Calculated properties

amorphous Si3N4 with 4.3 NH2 and 4.3 NH per nm², carrying the product of Ru(dmbd)(CO)3 → Ru(dmbd)(CO)2* + CO, reaction Ru(dmbd)(CO)2* + H2 → RuH(CO)2(dmbd·H)*, A = 1.16 nm² per cell by r2SCAN+rVV10 (remark: its edge-sharing tetrahedra may be unusually reactive; one patch of a glass that a learned potential made; the slab has a lower form) → length of the new H-C bond in the product 1.13 Å, length of the new Ru-H bond in the product 1.59 Å
amorphous SiO2 with 4.1 OH per nm², reaction O-H* + Ru(C6H6)(chd) → O-Ru(C6H6)(chd·H)* (Ru(C6H6)(chd) = (benzene)(1,3-cyclohexadiene)ruthenium), 1.45 nm² cell by r2SCAN+rVV10 (remark: one patch of a glass that a learned potential made; the slab has a lower form) → length of the new H-C bond in the product 1.09 Å, length of the new Ru-O bond in the product 2.16 Å
amorphous Al2O3 with 7.2 OH per nm², reaction O-H* + Ru(tmm)(CO)3 → O-Ru(CO)3(tmm·H)* (Ru(tmm)(CO)3 = tricarbonyl(trimethylenemethane)ruthenium), 1.11 nm² cell by r2SCAN+rVV10 (remark: one patch of a glass that a learned potential made; the slab has a lower form) → length of the new H-C bond in the product 1.09 Å, length of the new Ru-O bond in the product 2.03 Å
Cu2O(100) with 5.6×10¹⁴ cm⁻² bridging OH (copper native oxide model), reaction O-H* + Ru(PhEt)(Et-chd) → O-Ru(Et-chd)(PhEt·H)* (Ru(PhEt)(Et-chd) = (1-ethyl-1,4-cyclohexadiene)(ethylbenzene)ruthenium), A = 1.43 nm² per cell by r2SCAN+rVV10 → length of the new H-C bond in the product 1.10 Å, length of the new Ru-O bond in the product 2.17 Å
otherwise H-covered (000-1) surface of 4H-SiC, reaction CH3* → CH2* + H* (decomposition of an adsorbed fragment; the group's H moves to a surface C atom that is two bonds from its site) at two neighbouring top atoms (C-CH3 and bare C), A = 0.98 nm² per surface cell by r2SCAN+rVV10 → length of the new H-C bond in the product 1.10 Å
disordered RuO2 layer on Ru(0001), with 3.8 OH per nm² (a model of ruthenium's native oxide), reaction O-H* + Ru(tmm)(CO)3 → O-Ru(CO)3(tmm·H)* (Ru(tmm)(CO)3 = tricarbonyl(trimethylenemethane)ruthenium), 1.57 nm² cell by r2SCAN+rVV10 (remark: one patch of a glass that a learned potential made) → length of the new H-C bond in the product 1.09 Å, length of the new Ru-O bond in the product 2.11 Å